DFT results

[DFT-HSE06] V_O with SH added, near the amorphous SiO₂/amorphous InGaZnO₄ interface, in the amorphous InGaZnO₄, 1.3 Å away from interface 1 (remark: one site in one model; a lower structure may be missing; the passivant doesn't stay bonded at the defect; includes a wider rearrangement of the stack; an unsure charge correction; not checked against measurements): SH binding energy referenced to the free radical (EF at the valence band edge EV of amorphous InGaZnO₄, positive if favorable) = 8.16 eV, SH binding energy referenced to the isolated radical (Fermi level at the center of the amorphous InGaZnO₄ bandgap, positive if favorable) = 3.75 eV
[DFT-HSE06] near-interface Ga dangling bond (3 × N back bonds) with SH added, SiO₂ on polar Al₀.₂₅Ga₀.₇₅N faces, Al₀.₂₅Ga₀.₇₅N side of interface 1 with SiO₂ (Al₀.₂₅Ga₀.₇₅N(0001), metal polarity), distance 0.6 Å (remark: one site in one model; the site was built around H, so may be tight; a lower structure may be missing; the passivant also bonds to other atoms; the passivant doesn't stay bonded at the defect; the defect moves or rebonds away from this site; its depth differs with its charge; not checked against measurements): binding energy (positive if bound) relative to a free SH radical, charge +1 before and after = 0.84 eV
[HISS] As dangling bond (backed by two Ga) with added SH near the interface of Al2O3 on As-terminated GaAs(001), d = 0.7 Å into GaAs, interface 1: upper As-term. GaAs(001)/Al₂O₃ (remark: one site in one model; the site was built around H, so may be tight; a lower structure may be missing; not checked against measurements): binding energy (positive if bound) relative to a free SH radical, charge +1 before and after = 0.86 eV